r2SCAN predicts that TlLaO (space group P4/nmm) has a mean atoms-in-molecules (AIM) charge on Tl of -0.56 e, a mean atoms-in-molecules (AIM) charge on La of 1.93 e and a mean atoms-in-molecules (AIM) charge on O of -1.37 e.
r2SCAN gives ZnMg2N2 (space group #139) a shear modulus μ of 63.4 GPa, an E-modulus of 162 GPa, a Poisson ratio (ν) of 0.28, a D_calc of 3.97 g/cm3, a K of 118 GPa and a Ranganathan–Ostoja-Starzewski anisotropy index of 2.3.
r2SCAN+rVV10 predicts that As2Se2S (space group #12) has an elastic modulus c11 of 26.6 GPa, an elastic modulus c12 of 14.5 GPa, an elastic modulus c13 of 8.8 GPa, an elastic modulus c22 of 106 GPa, an elastic modulus c23 of 15.2 GPa and an elastic modulus c33 of 25.4 GPa.
r2SCAN gives Mg5Au4Al4 (space group I4/m) a density of states at the Fermi level of 0.30 per eV per atom.
r2SCAN predicts that Mg3PuZr2N6 (space group C2/m) has a net spin moment of 0.33 Bohr magnetons per atom.
r2SCAN+rVV10 gives CsCe2CuSeS3 (space group Cmcm) an EFG V_zz (Cs) of 4.81 ×10²¹ V/m², an asymmetry parameter η of the Cs EFG tensor of 0.77, a Cs quadrupolar coupling magnitude of 0.399 MHz, a highest nuclear quadrupole resonance frequency of cesium of 0.080 MHz, an EFG V_zz (Cu) of -1.95 ×10²¹ V/m² and an asymmetry parameter η of the Cu EFG tensor of 0.03.
r2SCAN gives GaBiBa2O6 (space group #166) a density of states effective mass for electrons of 0.27 m_0, an effective conduction band density of states (300 K) of 3.6e+18 cm⁻³, a splitting between the lowest and second-lowest conduction bands of 1.44 eV, a hole effective mass m_p* of 2.7 m_0, a DOS effective mass m*_DOS (holes) of 3.8 m_0 and an effective density of states at the valence band edge at 300 K of 1.8e+20 cm⁻³.
r2SCAN+U predicts that PuLi2K2O4 (space group #12) has a formation energy from the elements of -2.39 eV per atom.
r2SCAN+rVV10 predicts that C5H3N3O5 (space group #33) has a density of states effective mass for electrons of 13 m_0, an effective conduction band density of states (300 K) of 1.2e+21 cm⁻³, a splitting between the lowest and second-lowest conduction bands of 0.00 eV, a hole effective mass m_p* of 4.5 m_0, a DOS effective mass m*_DOS (holes) of 7.9 m_0 and an effective density of states at the valence band edge at 300 K of 5.6e+20 cm⁻³.
r2SCAN predicts that AlCu3Zr2 (space group #194) has a shortest Cu–Cu distance of 2.53 angstrom, a NN Cu–Al separation of 2.54 angstrom and a NN Zr–Cu separation of 2.91 angstrom.
r2SCAN predicts that La3PdN (space group Pnma) has a mean atoms-in-molecules (AIM) charge on La of 1.29 e, a mean atoms-in-molecules (AIM) charge on Pd of -2.04 e and a mean atoms-in-molecules (AIM) charge on N of -1.82 e.
r2SCAN predicts that AlSrSiH (space group #156) has a 3p-projected electron count per Al site in the occupied bands of 2.2, a mean energy of the filled aluminum 3p states measured from the valence band edge of -3.67 eV, a 3p-projected electron count per Si site in the occupied bands of 3.6, a mean energy of the filled silicon 3p states measured from the valence band edge of -1.78 eV, a 1s-projected electron count per H site in the occupied bands of 1.3 and a mean energy of the filled hydrogen 1s states measured from the valence band edge of -4.65 eV.
r2SCAN+U+rVV10 gives KYVCl6 (space group P-31c) an effective density of states at the valence band edge at 300 K of 2.6e+21 cm⁻³, a separation of the two highest valence bands in the VBM spin channel of 0.00 eV and an energy separation between the spin-up and spin-down valence-band maxima of 2.42 eV.
r2SCAN gives rock-salt lutetium monosulfide (space group #225) a real relative permittivity (n² − k²) at 633 nm of -9.1 and an ε_2 at 633 nm of 2.2.
r2SCAN+rVV10 gives In2ZnSe2S2 (space group #1) a mean atoms-in-molecules (AIM) charge on Zn of 0.87 e, a mean atoms-in-molecules (AIM) charge on In of 1.23 e, a mean atoms-in-molecules (AIM) charge on Se of -0.75 e and a mean atoms-in-molecules (AIM) charge on S of -0.91 e.
r2SCAN predicts that GdPa2O6 (space group Immm) has a CIE 1976 lightness of 42, a CIELAB a* of 0.00, a CIELAB yellow-blue coordinate b* of -5 and a C*_ab of 5.
r2SCAN+rVV10 shifted to the HSE06 gap predicts that HfCs2Se3 (space group #63) has a calculated blueshift of the absorption onset from the bandgap of 0.00 eV, a direct absorption onset at α = 10 μm⁻¹ of 2.50 eV, a direct optical absorption coefficient α at λ = 589 nm of 0.00 per μm and an ideal PCE at 0.5 μm absorber thickness (direct transitions only) of 14.7 %.
r2SCAN predicts that Zn4PtMg5 (space group #123) has a reflectance (λ = 450 nm) of 82 %, a reflectance (λ = 550 nm) of 81 %, a reflectance (λ = 633 nm) of 87 % and a reflectance (λ = 650 nm) of 87 %.
r2SCAN gives the 119Sn Mössbauer spectrum of Sr2Mg12Sn7 (space group P-3) a ⟨δ⟩ relative to CaSnO3 or SnO2 of 1.82 mm/s.
r2SCAN predicts that the 119Sn Mössbauer effect in SnNi6Si (space group #123) has a δ_IS (Sn, rel. to CaSnO3 or SnO2) of 1.45 mm/s, a quadrupole splitting ΔE_Q of Sn of -0.29 mm/s, an EFG V_zz (Sn) of 3.54 ×10²¹ V/m² and an asymmetry parameter η of the Sn EFG tensor of 0.00.
r2SCAN predicts that Pt3PdLa2As4 (space group #115) has a 5d-projected electron count per Pt site in the occupied bands of 8.8, an occupied Pt 5d band center relative to the Fermi level of -4.00 eV, a 4s-projected electron count per As site in the occupied bands of 1.6, an occupied As 4s band center relative to the Fermi level of -11.74 eV, a 4p-projected electron count per As site in the occupied bands of 3.5 and an occupied As 4p band center relative to the Fermi level of -4.34 eV.
r2SCAN predicts that ZnYPO (space group #129) has a bulk modulus of 88 GPa.
r2SCAN shifted to the HSE06 gap gives FrRhH4 (space group C2/c) a calculated blueshift of the absorption onset from the bandgap of 0.00 eV, a direct absorption onset at α = 10 μm⁻¹ of 2.40 eV, a direct optical absorption coefficient α at λ = 589 nm of 0.00 per μm and an ideal PCE at 0.5 μm absorber thickness (direct transitions only) of 18.0 %.
r2SCAN+rVV10 predicts that C14H20CuN4O12Zn (space group P-1) has a conduction-band effective mass of 7.20 m_0.
r2SCAN+U predicts that AmCu3Ba2O6 (space group #123) has an EFG V_zz (Ba) of 14.2 ×10²¹ V/m², an asymmetry parameter η of the Ba EFG tensor of 0.01, a Ba quadrupolar coupling magnitude of 81.1 MHz and a highest nuclear quadrupole resonance frequency of barium of 40.6 MHz.
r2SCAN gives CaRh4In3 (space group P4/mmm) a worst-axis ρ_0λ of 30.4 ×10⁻¹⁶ Ω m².
r2SCAN predicts that Co2Zr4N (space group #227) has a calculated band gap E_g of 0.00 eV.
r2SCAN predicts that Pd3Zn4 (space group R-3m) has a plasma frequency ω_p of 6.70 eV, a root-mean-square Fermi velocity of 8.22 ×10⁵ m/s, a λ × ρ_0 of 9.51 ×10⁻¹⁶ Ω m², a minimum unscreened plasma frequency of 6.48 eV, a maximum plasma frequency of 6.81 eV and a ρ_0λ along the best axis of 9.23 ×10⁻¹⁶ Ω m².
r2SCAN gives LaNi3Ga2 (space group P6/mmm) a Pugh's ductility index (B/G) of 2.23, a longitudinal sound velocity of 4.99 km s⁻¹, a transverse elastic wave velocity v_t of 2.64 km s⁻¹, an average sound speed v_avg of 2.95 km s⁻¹, a Debye temperature of 352 K and a theoretical minimum κ_L of 0.92 W/mK.
r2SCAN gives In5Ir4Ni (space group #123) a density of states at the Fermi level of 0.37 per eV per atom.
r2SCAN+rVV10 predicts that C10H8Cl2Cu2N2 (space group #2) has a 2p-projected electron count per N site in the occupied bands of 3.4, a mean energy of the filled nitrogen 2p states measured from the valence band edge of -5.71 eV, a 1s-projected electron count per H site in the occupied bands of 0.6, a mean energy of the filled hydrogen 1s states measured from the valence band edge of -7.08 eV, a 3d-projected electron count per Cu site in the occupied bands of 9.7 and a mean energy of the filled copper 3d states measured from the valence band edge of -1.53 eV.
r2SCAN gives Al3RhScY2Ge2 (space group #38) a volume per atom of 18.9 Å^3/atom.